Simulation summary

* amorphous In-Zn mixed oxide with a molar In-to-Zn ratio of 1:3, O atom (bonded to 1 In and 3 Zn; 3.33 Å from the defect) at an O vacancy (charge 0; the missing O was bonded to 4 Zn; nearest metals Zn at 1.2 Å, Zn at 1.5 Å, Zn at 2.6 Å, Zn at 3.0 Å and Zn at 3.0 Å): HSE06 on r2SCAN geometries (remark: such values missed their lab check; a learned potential made the glass; it may ionize in a larger cell; includes a lasting rearrangement of the glass) ¹⁷O NMR quadrupolar coupling parameter C_Q 2.27 MHz